Calculated properties

compound & theory & thermal depth of the first trapped electron [eV] & correlation energy (U) [eV] & binding energy (BE) [eV] \\
\hline
threefold-coordinated oxygen vacancy adjacent to Sr in polar HfO$_2$ at Δμ(O) = −4.5 eV & VASP (PBEsol, Makov-Payne) & 1.15 & 0.497 & 2.30 \\